Y6Te5Se [C2/m] by r2SCAN+rVV10 -> Fermi-level DOS including spin-orbit effects 0.29 per eV per atom